gas-phase reaction Si(CH3)3(NHSi(CH3)3) + SiH(OSiH3)3 → SiH(CH3)3 + Si(CH3)3(NHSi(OSiH3)3), second reactant: a molecular model of a hydride; surface modeled: silica by transition-state theory with Eckart tunneling on ωB97M-V//ωB97X-D3(BJ) (remark: not checked against measurements) -> log10 of the ratio of reaction rate to collision rate at 100 °C in the high-pressure limit -26.5, log10 of the ratio of reaction rate to collision rate at 200 °C in the high-pressure limit -22.7, log10 of the ratio of reaction rate to collision rate at 300 °C in the high-pressure limit -20.2, log10 of the ratio of reaction rate to collision rate at 400 °C in the high-pressure limit -18.4
bare (0001) surface of α-Al2O3, Ru atom (bonded to 10 C, and to Al of the surface) of intact adsorbed RuCp2, coverage 0.73 per nm² by HSE06 ΔSCF on r²SCAN+rVV10 geometries (remark: not checked against measurements; less sure for a transition metal in a compound) -> core-level Ru 3d5/2 binding-energy shift (relative to Ru bonded to 10 C in gaseous RuCp2) 0.51 eV
Si(100)(2×1) with 0.5 ML OH and 0.5 ML H paired on each dimer, with OH confined to one side of the row, C atom (in C2H4; bonded to 2 H and C, and to Si of the surface; one of 2 alike) of reacted C2H4 (inserted into a surface Si-Si bond), coverage 0.85 per nm² by r²SCAN ΔSCF on r²SCAN+rVV10 geometries (remark: other products may be lower) -> C 1s XPS binding energy referred to the vacuum level of the surface before adsorption and calibrated to a single measured peak 288.57 eV
a Si dangling bond (backed by two Si and one O) near the interface of Al2O3 on Si(001), 0.6 Å into the Si from interface 1, the upper (001) face of Si against Al2O3 by TASK (remark: one site in one model; the same calculation in HSE06 failed its lab check) -> defect level (+1/0) above EV of silicon 0.53 eV, defect level (0/-1) above EV of silicon 0.56 eV
LaPd2Ga in Pnma, orthorhombic, r2SCAN structure, axes c < b < a by GGA-PBEsol -> ballistic conductance per unit area across the (001) plane 0.276 ×10¹⁵ S/m², ballistic conductance per unit area across the (100) plane 0.275 ×10¹⁵ S/m², ballistic conductance per unit area across the (010) plane 0.335 ×10¹⁵ S/m², ballistic conductance per unit area across the (110) plane 0.315 ×10¹⁵ S/m², ballistic conductance per unit area across the (101) plane 0.281 ×10¹⁵ S/m², ballistic conductance per unit area across the (011) plane 0.307 ×10¹⁵ S/m²
4H-SiC in P63mc, interstitial Ta, 4H polytype, charge 0, spin 1/2, about C3v symmetry, nucleus: Si with 4 C at 1.86 to 2.00 Å and 1 Ta at 2.47 Å, 2.47 Å from the atom with the most spin, mean of 3 alike by r²SCAN on HSE06 geometries -> N↑ − N↓ in the atom's Voronoi cell 0.048 electrons
amorphous Si3N4 with 4.3 NH2 and 4.3 NH per nm², Mo(CO)6 adsorbed on a full inhibitor layer of CF3COOH (bound by CF3COOH + NH2* → C2O2F3* + NH3; 3.4 per nm²), 1.16 nm² cell, gas at 10 Pa by transition-state theory on optB88-vdW//r²SCAN+rVV10 (remark: not checked against measurements; one patch of a glass that a learned potential made; the slab has a lower form; with estimated vibrations) -> log10(equilibrium coverage) of the molecularly adsorbed species at 250 °C, as a fraction of sites and with reactions neglected -5.8
gas-phase reaction BMe2(OEt) → BMe2 + OEt by ωB97M(2)//PBE0-D3(BJ) (remark: not checked against measurements) -> BDE at 298 K 574.9 kJ mol⁻¹
dissociative electron attachment to gas-phase IrCl2Br2 yielding IrClBr2⁻ + Cl by PBE0-D3(BJ)//ωB97X-D3(BJ) (remark: not checked against measurements; a ground state's spin is unsure) -> thermochemical onset at 0 K -0.96 eV
sulfur–krypton neutral-atom pair in isolation, lowest electronic state found, relative to the separate atoms by scalar-relativistic CCSD(T) (remark: not checked against measurements) -> interatomic potential at 1.5 Å 14.16 eV, interatomic potential at 1.6 Å 9.204 eV, interatomic potential at 1.8 Å 4.008 eV, interatomic potential at 2 Å 1.981 eV, interatomic potential at 2.2 Å 1.282 eV, interatomic potential at 2.4 Å 1.116 eV
CH3CCHCCH* → CH2CCHCCH* + H* on Co/Si-terminated CoSi(100) by RPBE//rev-vdW-DF2 -> activation barrier relative to the adsorbed reactant 1.03 eV
hexafluorobutadiene adsorbed on hydroxylated monoclinic ZrO2(-111), with 4.5 bridging OH per nm², coverage 0.75 per nm², intact by r²SCAN+rVV10 -> d_min(C_ads-Zr_surf) 2.42 Å, d_min(F_ads-Zr_surf) 2.39 Å, d_min(C_ads-O_surf) 1.34 Å, d_min(H···F) for O-H···F hydrogen bonds donated by the surface 1.86 Å, largest change in C–C bond distance upon adsorption 0.179 Å, largest-magnitude change in C-F bond length on adsorption (signed) 0.151 Å
decomposition SiCl2I* → SiCl2* + I* over Si-terminated IrSi(011), indexed with b < a < c by r²SCAN+rVV10//rev-vdW-DF2 (remark: not checked against measurements) -> reaction energy for separately adsorbed reactants and products -0.74 eV
gas-phase dissociative electron attachment e⁻ + InMe(dmp) → InMe⁻ + dmp, dmp: 3-dimethylaminopropyl by ωB97M-V//ωB97X-D3(BJ) (remark: not checked against measurements) -> thermochemical onset at 0 K 1.44 eV
dititanium nitride in P4_2/mnm, tetragonal, Mn diffusing by the vacancy mechanism, on Ti's site, paired with a vacancy of Ti by optB86b-vdW on r²SCAN geometries (remark: not checked against measurements) -> solute–vacancy binding energy (positive = attractive) 0.29 eV
zinc-blende SiGe, C at an interstitial site (C_i), an ordered alloy, charge -1, spin 1/2, about Cs symmetry, nucleus: Ge with 1 C at 1.88 Å and 2 Si at 2.32 Å, with the most spin by DD-PBE0 on HSE06 geometries (remark: the isotropic part lacks core polarization) -> a_iso(⁷³Ge) -37.6 MHz, uniaxial part (A∥ − A_iso)/2 of the Ge-73 hyperfine tensor -19.2 MHz